First-principles data

α-cristobalite SiO2(101) with 4.9 single silanols per nm², reaction O-SiH(NMe2)2* + H → O-SiH(NMe2)* + HNMe2 (ligand's removal by a hydrogen atom; following O-H* + SiH(NMe2)3 → O-SiH(NMe2)2* + HNMe2; the grafted Si is bonded to one O of the surface), 1.63 nm² cell by r2SCAN+rVV10 (remark: the saddle covers only part of the step) => zero-point energy correction to the activation energy from the adsorbed state 0.06 eV, ZPE(TS) − ZPE(separated reactants) 0.12 eV
Si₀.₅Ge₀.₅(100)-2×1 with one H saturating the dangling bond of each dimer atom, etch step (*Ge)2Si(OH)2 + H2O(g) → (*Ge)Si(OH)3 + *GeH (H2O breaking the Si-Ge back bond; once the site has reacted with 1 H2O), attack on the 2.38 Å bond of the Si with pre-reaction bonds to O (1.64, 1.65 Å) and Ge (2.38, 2.39 Å), in a cell of 1.22 nm² by r2SCAN+rVV10 (remark: one random arrangement of the alloy) => ZPE correction to the activation energy from the adsorbed state -0.02 eV, ΔZPE (separated reactants → TS) 0.08 eV, zero-point energy correction to the adsorption energy prior to reaction 0.11 eV, ΔZPE of reaction, from isolated reactants to product 0.02 eV
Si(111), with one Cl on each top Si atom, etch step (*Si)3SiCl + H2O(g) + H2O(g) → (*Si)3Si(OH) + HCl(g) + H2O(g) (H2O replacing Cl, with a second H2O as the proton's relay), 1.15 nm² cell by r2SCAN+rVV10 => zero-point correction to the activation barrier from the adsorbed state 0.03 eV, ΔZPE of the transition state relative to the separated reactants 0.16 eV, ZPE correction to the coadsorption energy of the two reactant molecules before reaction 0.13 eV, zero-point energy correction to the reaction energy, from separated reactants to separated products -0.07 eV
pristine Pt(111) surface, etch step CH3Cl(g) → CH3 (on 1 Pt) + Cl (on 3 Pt) (CH3Cl breaking its C-Cl bond), 1.07 nm² supercell by r2SCAN+rVV10 (remark: its electronic state is in doubt) => zero-point correction to the activation barrier from the adsorbed state -0.08 eV, ΔZPE of the transition state relative to the separated reactants -0.06 eV, ZPE correction to the adsorption energy before reaction 0.02 eV, ΔZPE of reaction (separated reactants → product) -0.02 eV
NH₂/NH-terminated β-Si₃N₄(0001) (6.0 NH₂ nm⁻², 6.0 NH nm⁻²), reaction N-SiH2I* + NH3 → N-SiH2(NH2)* + HI (co-reactant's ligand exchange; following N-H* + SiH2I2 → N-SiH2I* + HI; the grafted Si is bonded to one NH of the surface), 1.50 nm² supercell by r2SCAN+rVV10 => zero-point energy correction to the activation energy from the adsorbed state 0.04 eV, ZPE(TS) − ZPE(separated reactants) 0.10 eV, ZPE correction to the adsorption energy of the unreacted adsorbed state 0.07 eV, zero-point energy correction to the reaction energy from the separated reactants to the separated products -0.09 eV
hydroxylated (0001) slab of hexagonal La₂O₃ bearing 10.0 OH per square nanometer of surface, reaction OH* + EtSH → SEt* + H2O (surface group's replacement), 1.20 nm² supercell by r2SCAN+rVV10 (remark: the saddle covers only a later part of the step) => zero-point correction to the activation barrier (from an intermediate) -0.01 eV, ZPE(TS) − ZPE(separated reactants) 0.10 eV
fluorinated rutile SnO₂(110) slab with 9.3 surface F per nm², ligand transfer F* + AlCl(CH3)2 → CH3* + AlFCl(CH3), which hands CH3 to a top Sn atom (originally bonded to 5 O and 1 F), 1.29 nm² supercell by r2SCAN+rVV10 (remark: its electronic state is in doubt; other bonds change too; sensitive to the slab's thickness; the path was followed in a higher electronic state) => zero-point energy correction to the activation barrier, measured from the initial state of the path 0.06 eV
fluorinated (1̄11) surface of monoclinic ZrO₂ with 18.0 F atoms per nm², ligand transfer F* + SiCl4 → Cl* + SiFCl3, which hands Cl to a top Zr atom (originally bonded to 5 F and 3 O), 1.33 nm² supercell by r2SCAN+rVV10 (remark: the starting site has a lower form; the surface is metastable, as it has a lower form) => zero-point correction to the activation barrier from the adsorbed state 0.00 eV, ΔZPE of the transition state relative to the separated reactants 0.01 eV, ZPE correction to the adsorption energy before reaction 0.01 eV, zero-point energy correction to the reaction energy, from separated reactants to separated products 0.01 eV
adsorbate-free m-HfO₂(1̄11), ligand transfer O* + NbCl5 → O-NbCl4* + Cl*, which hands Cl to a top Hf atom (originally bonded to 6 O), 1.31 nm² supercell by r2SCAN+rVV10 => zero-point correction to the activation barrier from the adsorbed state 0.00 eV, ΔZPE of the transition state relative to the separated reactants 0.03 eV, ZPE correction to the adsorption energy before reaction 0.03 eV, ΔZPE of reaction (separated reactants → product) 0.04 eV
bare Ge₀.₈₇₅Sn₀.₁₂₅(001)-2×1 surface, epitaxially strained to germanium (−1.9%), reaction AsH3(g) → AsH2* + H* (dissociative adsorption) at the two atoms of one dimer (bare Ge and bare Ge), 2.56 nm² supercell by r2SCAN+rVV10 (remark: one random arrangement of the alloy) => zero-point energy correction to the activation energy from the adsorbed state -0.09 eV, ZPE(TS) − ZPE(separated reactants) -0.03 eV, ZPE correction to the adsorption energy of the unreacted adsorbed state 0.06 eV, ΔZPE of reaction (separated reactants → product) 0.04 eV
hydroxylated α-Al2O3(0001), with 15.3 bridging OH per nm², reaction O-H* + O-SiH2I* → (O)2SiH2* + HI (later ligand exchange; following O-H* + SiH2I2 → O-SiH2I* + HI; the grafted Si is bonded to one O of the surface), 1.37 nm² cell by r2SCAN+rVV10 (remark: the saddle covers only part of the step) => ΔZPE‡ -0.03 eV
clean Ge(001)-(2×1) apart from the reaction site, reaction SiH2Cl* → SiHCl* + H* (decomposition of an adsorbed fragment; the group's H moves to a surface Ge atom that is bonded to its site, and its Si atom bonds to a surface Ge atom that is bonded to its site) at neighbouring atoms of two dimers in one row (Ge-SiH2Cl and Ge-Cl), 2.56 nm² supercell by r2SCAN+rVV10 => zero-point correction to the activation barrier, from the start of the path -0.07 eV